hexagonal ordered Si$_{0.5}$Sn$_{0.5}$ [P6$_{3}$mc, no. 186] by DFT-PBEsol -> Hill shear modulus 37.65 GPa, Hill-averaged Young's modulus 93.87 GPa, relative energy E$_{rel}$ (reference: P3m1 structure) 31.76 meV per atom, polycrystalline Poisson's ratio ν (Hill average) 0.247, empirically estimated Vickers hardness 5.685 GPa, polycrystalline P-wave velocity 4.973 km s⁻¹
rhombohedral Y$_{2}$Se$_{3}$ [R$\bar{3}$m, no. 166] by DFT (LDA) -> Hill shear modulus 17.71 GPa, Hill-averaged Young's modulus 45.43 GPa, single-crystal elastic constant C11 94.85 GPa, single-crystal elastic constant C12 25.29 GPa, single-crystal elastic constant C13 14.52 GPa
B3N2P [Cm] by GFN1-xTB (tight binding) -> Hill shear modulus 220.6 GPa, Hill-averaged Young's modulus 520.6 GPa, polycrystalline Poisson's ratio ν (Hill average) 0.180, empirically estimated Vickers hardness 33.30 GPa, polycrystalline P-wave velocity 13.22 km s⁻¹
hexagonal CdTe by SevenNet-l3i5+D3(BJ) (machine-learned potential) -> Hill shear modulus 10.26 GPa, Hill-averaged Young's modulus 28.40 GPa, single-crystal elastic constant C11 53.60 GPa, single-crystal elastic constant C12 36.42 GPa, single-crystal elastic constant C13 29.99 GPa, single-crystal elastic constant C33 66.61 GPa [experiment: CdTe (F-43m): shear modulus = 14.2 GPa, Young's modulus = 36.5 GPa (polycrystal, 298 K, hot-pressed Irtran)]
tetragonal SnCdSeTe [P4mm, no. 99] by DFT (LDA) -> Hill shear modulus 18.44 GPa, Hill-averaged Young's modulus 49.35 GPa, polycrystalline Poisson's ratio ν (Hill average) 0.338, polycrystalline P-wave velocity 3.305 km s⁻¹, aggregate shear-wave velocity V$_{S}$ 1.635 km s⁻¹, elastic-constant Debye temperature T$_{D}$ 183.7 K
orthorhombic ordered Si$_{0.5}$Ge$_{0.5}$ [Pmma, no. 51] by PET-OMat-S (machine-learned potential) -> Hill shear modulus 52.19 GPa, Hill-averaged Young's modulus 126.2 GPa, relative energy E$_{rel}$ (reference: Cm structure) 1.06 meV per atom
tetragonal CoMnSb [I$\bar{4}$m2, no. 119] by PET-OMat-S (machine-learned potential) (remark: not the ground state) -> Hill shear modulus 42.58 GPa, Hill-averaged Young's modulus 114.3 GPa, max. Γ phonon freq. (computed cell) 239.7 cm⁻¹, polycrystalline Poisson's ratio ν (Hill average) 0.342, polycrystalline P-wave velocity 4.724 km s⁻¹, aggregate shear-wave velocity V$_{S}$ 2.313 km s⁻¹
Al4P3As [Amm2] by DFT (LDA) -> Hill shear modulus 47.60 GPa, Hill-averaged Young's modulus 120.3 GPa, polycrystalline Poisson's ratio ν (Hill average) 0.264, empirically estimated Vickers hardness 7.187 GPa, polycrystalline P-wave velocity 7.300 km s⁻¹
cubic ordered Al$_{0.25}$Ga$_{0.75}$Bi [P$\bar{4}$3m, no. 215] by PET-MAD-S 1.6 (machine-learned potential) -> Hill shear modulus 23.55 GPa, Hill-averaged Young's modulus 59.30 GPa, single-crystal elastic constant C11 61.66 GPa, single-crystal elastic constant C12 30.73 GPa, single-crystal elastic constant C44 31.21 GPa
tetragonal PrTiO$_{2}$S [P4/mmm, no. 123] by MACE-MPA-0 (machine-learned potential) (remark: not the ground state) -> Hill shear modulus 46.26 GPa, Hill-averaged Young's modulus 125.3 GPa, single-crystal elastic constant C11 261.3 GPa, single-crystal elastic constant C12 158.6 GPa, single-crystal elastic constant C13 70.25 GPa, single-crystal elastic constant C33 205.0 GPa
cubic ordered Sn$_{0.5}$Si$_{0.5}$O$_{2}$ [F$\bar{4}$3m, no. 216] by rigid-ion Morse (force field) -> Hill shear modulus 23.36 GPa, Hill-averaged Young's modulus 64.89 GPa, single-crystal elastic constant C11 113.3 GPa, single-crystal elastic constant C12 89.59 GPa, single-crystal elastic constant C44 36.68 GPa, polycrystalline Poisson's ratio ν (Hill average) 0.389
cubic Sc$_{3}$AlGe [Pm$\bar{3}$m, no. 221] by DFT-PBE -> Hill shear modulus 38.11 GPa, Hill-averaged Young's modulus 94.55 GPa, single-crystal elastic constant C11 168.7 GPa, single-crystal elastic constant C12 6.68 GPa, single-crystal elastic constant C44 21.76 GPa, polycrystalline Poisson's ratio ν (Hill average) 0.240
monoclinic Hf$_{2}$TiCN$_{2}$ [Pm, no. 6] by PET-MAD-S 1.6 (machine-learned potential) -> Hill shear modulus 161.4 GPa, Hill-averaged Young's modulus 392.6 GPa, polycrystalline Poisson's ratio ν (Hill average) 0.216, polycrystalline P-wave velocity 6.383 km s⁻¹, aggregate shear-wave velocity V$_{S}$ 3.841 km s⁻¹, elastic-constant Debye temperature T$_{D}$ 564.4 K
CaMg2Sb2 [P-3m1] by DFT-PBEsol -> Hill shear modulus 27.45 GPa, Hill-averaged Young's modulus 67.83 GPa, single-crystal elastic constant C11 82.78 GPa, single-crystal elastic constant C12 29.71 GPa, single-crystal elastic constant C13 23.22 GPa
tetragonal Fe$_{2}$Pt$_{3}$Mn$_{3}$ [P4mm, no. 99] by MACE-MPA-0 (machine-learned potential) -> Hill shear modulus 78.06 GPa, Hill-averaged Young's modulus 189.4 GPa, single-crystal elastic constant C11 189.5 GPa, single-crystal elastic constant C12 81.83 GPa, single-crystal elastic constant C13 77.75 GPa, single-crystal elastic constant C33 146.8 GPa
orthorhombic ordered Ba$_{0.5}$Ca$_{0.5}$AgSi [Pmm2, no. 25] by PET-MAD-S 1.6 (machine-learned potential) -> Hill shear modulus 20.55 GPa, Hill-averaged Young's modulus 54.34 GPa
orthorhombic AlOI [Pmmn, no. 59] by optB88-vdW -> Hill shear modulus 29.56 GPa, Hill-averaged Young's modulus 73.24 GPa, polycrystalline Poisson's ratio ν (Hill average) 0.239
rhombohedral ZrV$_{4}$N$_{5}$ [R$\bar{3}$m, no. 166] by MACE-MPA-0 (machine-learned potential) -> Hill shear modulus 93.98 GPa, Hill-averaged Young's modulus 249.8 GPa, single-crystal elastic constant C11 332.4 GPa, single-crystal elastic constant C12 169.8 GPa, single-crystal elastic constant C13 199.0 GPa, single-crystal elastic constant C33 414.9 GPa
trigonal ZrTa$_{5}$C$_{6}$ [P$\bar{3}$m1, no. 164] by PET-OMAD-S (machine-learned potential) -> Hill shear modulus 162.0 GPa, Hill-averaged Young's modulus 409.8 GPa, single-crystal elastic constant C11 496.4 GPa, single-crystal elastic constant C12 164.5 GPa, single-crystal elastic constant C13 211.9 GPa, single-crystal elastic constant C33 441.6 GPa
monoclinic CdGa$_{2}$SnSb$_{4}$ [Cm, no. 8] by PET-OMAD-S (machine-learned potential) -> Hill shear modulus 20.66 GPa, Hill-averaged Young's modulus 53.29 GPa, polycrystalline Poisson's ratio ν (Hill average) 0.289, polycrystalline P-wave velocity 3.501 km s⁻¹, aggregate shear-wave velocity V$_{S}$ 1.906 km s⁻¹, elastic-constant Debye temperature T$_{D}$ 200.8 K
tetragonal In$_{3}$Sb$_{2}$As [I$\bar{4}$m2, no. 119] by PET-OMAD-S (machine-learned potential) -> Hill shear modulus 21.63 GPa, Hill-averaged Young's modulus 56.03 GPa, single-crystal elastic constant C11 78.97 GPa, single-crystal elastic constant C12 22.18 GPa, single-crystal elastic constant C13 36.31 GPa, single-crystal elastic constant C33 62.30 GPa
Co2Ni3CuAl6 [Cm] by EAM (force field) -> Hill shear modulus 24.34 GPa, Hill-averaged Young's modulus 67.65 GPa, polycrystalline Poisson's ratio ν (Hill average) 0.390, polycrystalline P-wave velocity 4.990 km s⁻¹, aggregate shear-wave velocity V$_{S}$ 2.121 km s⁻¹, elastic-constant Debye temperature T$_{D}$ 301.4 K
monoclinic AgInCl4 [C2/m, monoclinic] by PBE+D3(BJ) -> Hill shear modulus 8.33 GPa, Hill-averaged Young's modulus 21.77 GPa, polycrystalline Poisson's ratio ν (Hill average) 0.306
monoclinic MgScSe$_{2}$I [P2/m, no. 10], at the lattice parameters of MgAlSe$_{2}$I by PET-OMat-S+D3(BJ) (machine-learned potential) -> Hill shear modulus 15.54 GPa, Hill-averaged Young's modulus 40.46 GPa, polycrystalline Poisson's ratio ν (Hill average) 0.302, polycrystalline P-wave velocity 3.530 km s⁻¹, aggregate shear-wave velocity V$_{S}$ 1.880 km s⁻¹, elastic-constant Debye temperature T$_{D}$ 209.1 K